monoclinic zirconium dioxide (space group P2<sub>1</sub>/c), nearest-neighbor Hf<sub>Zr</sub>–C<sub>O</sub> pair | HSE06 | E<sub>bind</sub> (E<sub>F</sub> = E<sub>v</sub> + E<sub>g</sub>/2, > 0 is attractive) -0.03 eV | E<sub>bind</sub> (n-type limit, E<sub>F</sub> = E<sub>c</sub>, > 0 is attractive) -0.04 eV | E<sub>bind</sub> (neutral defects, > 0 is attractive) -0.03 eV
CuAu-type In<sub>0.5</sub>Ga<sub>0.5</sub>As, nearest-neighbor V<sub>In</sub>–Be<sub>Ga</sub> pair, ordered mixed crystal | r²SCAN (remark: Be_Ga–v_In can rearrange into a lower defect) | metastable double acceptor level (−/2−) above E<sub>v</sub> 0.20 eV
Ba<sub>3</sub>NaO<sub>6</sub>Ta (space group R-3c), V<sub>Ta</sub> | r2SCAN with HSE06 band edges (remark: further charges may be stable) | zero-phonon energy for electron capture at a centre of charge -4 2.54 eV | lattice reorganization energy λ (e⁻ capture, initial q = -4) 0.74 eV | average phonon energy for electron capture in charge state -4 39 meV | lower bound on the HR factor for electron capture at charge -4 19.0 | configuration-coordinate crossing-point barrier for electron capture by the -4 charge state 1.09 eV | PL peak position for radiative electron capture by the -4 charge state 1.80 eV
Cu<sub>2</sub>NiZn(111) slab (space group P4/mmm), Cu2NiZn-terminated, with Cu2NiZn beneath | r²SCAN | surface energy γ 1.65 J/m²
zinc-blende Ge<sub>0.5</sub>Si<sub>0.5</sub>, Co<sub>Ge</sub>, under the most favorable growth conditions for the defect | r2SCAN with HSE06 band edges | formation energy with the Fermi level at midgap 2.73 eV
ordered In<sub>0.75</sub>Ga<sub>0.25</sub>P (space group P-43m), Mg<sub>In</sub> | HSE06 | acceptor level (0/−) above E<sub>v</sub> 0.05 eV | acceptor level (0/−) below E<sub>c</sub> 1.52 eV
CH3CoNa3O7P2 (space group P21/m), (100) surface, ending in O (out of PO) over 2 H, C, P (out of PO) and Na, from the bulk band edges | HSE06 | VBM depth below vacuum 6.28 eV
Ba<sub>9</sub>La<sub>2</sub>S<sub>12</sub>(110) slab (space group C2/m), S-terminated, with Ba, S, Ba, S and Ba beneath, from the bulk band edges | HSE06 | CBM depth below vacuum 2.05 eV
Ni<sub>0.5</sub>Fe<sub>0.5</sub>Ta<sub>2</sub>O<sub>6</sub> (space group P4<sub>2</sub>/mnm), statistically disordered mixed crystal | r2SCAN+U | site-averaged size of the atomic-sphere spin moment on iron 3.48 μ_B | site-averaged size of the atomic-sphere spin moment on nickel 1.72 μ_B
tau-B<sub>6</sub>Co<sub>21</sub>Zr<sub>2</sub>, neutral V<sub>B</sub>, B-rich growth conditions | r²SCAN | ΔE<sub>f</sub> 1.99 eV
monoclinic hafnia (space group P2<sub>1</sub>/c), nearest-neighbor V<sub>O</sub>–Si<sub>Hf</sub> pair | HSE06 (remark: shallow levels aren't counted) | most positive stable net charge 2 e
Ba<sub>2</sub>HgS<sub>3</sub>(101) slab (space group Pnma), Hg-terminated, with 2 S beneath | r2SCAN+rVV10 | surface energy γ 0.66 J/m²
B<sub>4</sub>Br<sub>23</sub>Tb<sub>16</sub>(11-1) slab (space group C2/m), Br-terminated, with Tb, 2 Br (out of 3 Br) and Tb beneath and, on the other side, terminated by Br (out of 3 Br), with Br, Br and Tb beneath | r2SCAN+rVV10 | mean specific surface energy 0.40 J/m² | average tensile surface stress (τ<sub>11</sub> + τ<sub>22</sub>)/2 0.0 N/m
strontium germanate(010) slab (space group P-1), terminated by 3 O, with 2 Sr beneath, from the bulk band edges | HSE06 | VBM depth below vacuum 6.94 eV
C<sub>14</sub>H<sub>6</sub>K<sub>2</sub>O<sub>18</sub>Tb<sub>2</sub>(001) slab (space group P-1), O-terminated, with O and C beneath, from the bulk band edges | r2SCAN+rVV10 (remark: 4f levels left out) | CBM depth below vacuum 3.83 eV
ordered Hf<sub>0.875</sub>Zr<sub>0.125</sub>O<sub>2</sub>(112) slab (space group I-4m2), terminated by a half-occupied layer of O, with a half-occupied layer of Hf, a half-occupied layer of O and 4 O beneath | r²SCAN | position of filled surface states above the valence band edge 0.42 eV | directionally averaged tensile surface stress 1.7 N/m